GeH (space group P-3m1), sheet, 2 layers by MS2 => electron effective mass 0.07 m₀
LiCuAl10O16 (space group No. 10) by PBEsol => electron effective mass 0.38 m₀
MgCdZnTe3 (space group No. 156) by PBE+D3 => electron effective mass 0.09 m₀
Cs2PbSnI3Cl3 (space group Pmmm) by PBEsol => electron effective mass 0.19 m₀
TlPbBr3 (space group No. 62) by revPBE => electron effective mass 0.42 m₀
PVO4 (space group No. 82) by PBE (remark: doubtful) => electron effective mass 2.57 m₀
Sb4SeTe5 (space group No. 10), two-dimensional (2D) nanosheet, 2-layer by RPBE+D3 => electron effective mass 0.10 m₀
ilmenite-type ZnSnO3 (space group R-3) by PBEsol => electron effective mass 0.19 m₀
CsKCd2Cl6 (space group No. 225) by PBEsol => electron effective mass 0.24 m₀
WMoSTeSe2 (space group No. 6) by PBE+D3(BJ) (remark: doubtful) => electron effective mass 0.54 m₀
HfZrO4 (space group No. 50) by vdW-DF-cx => electron effective mass 0.85 m₀
H5P3O10 (space group No. 2) by r2SCAN => electron effective mass 0.52 m₀